bare Ir(111), reaction TiCl4 → TiCl3* + Cl* (dissociative adsorption), 1.02 nm² cell by transition-state theory on r²SCAN+rVV10 (remark: this method missed its lab check on barriers; a lower path may exist) → log10 of the rate constant in s⁻¹ from the adsorbed state at 100 °C 8.5, log10 of the rate constant in s⁻¹ from the adsorbed state at 200 °C 9.4, log10 of the rate constant in s⁻¹ from the adsorbed state at 300 °C 10.1, log10 of the rate constant in s⁻¹ from the adsorbed state at 400 °C 10.5
a-SiO2 at a surface coverage of 4.1 OH/nm², reaction O-H* + O-B(NMe2)2* → (O)2B(NMe2)* + HNMe2 (later ligand exchange; following O-H* + B(NMe2)3 → O-B(NMe2)2* + HNMe2; the grafted B is bonded to one O of the surface), cell area 1.45 nm² by transition-state theory on HSE06-D3(BJ)//r²SCAN+rVV10 with a ωB97M-V cluster correction (remark: r2SCAN+rVV10 missed its lab check on barriers; one patch of a glass that a learned potential made) → log₁₀(k/s⁻¹) for barrier crossing at 100 °C 3.9, log₁₀(k/s⁻¹) for barrier crossing at 200 °C 5.8, log₁₀(k/s⁻¹) for barrier crossing at 300 °C 7.0, log₁₀(k/s⁻¹) for barrier crossing at 400 °C 7.8